formula & system & functional & remark & intrinsic activation energy of the surface step, from the adsorbed reactant [eV] \\
\hline
reaction Ru(tmm)(CO)3* → Ru(CH2C(CH)CH2)(CO)3* + H* on Ru(0001) precovered with 10.1 H per nm² & 1.59 nm² cell, tmm: trimethylenemethane & rev-vdW-DF2 & this method missed its lab check on clean surfaces' barriers; an adsorbed state may be short-lived; the search may have missed a lower arrangement of the layer & 0.21 \\
loss of one Si atom from adsorbed SiN(CH$_{3}$)$_{2}$ to the Mo(110) surface, leaving N(CH$_{3}$)$_{2}$* and Si* & - & optB88-vdW//rev-vdW-DF2 & the same calculation in rev-vdW-DF2 missed its lab check & 0.53 \\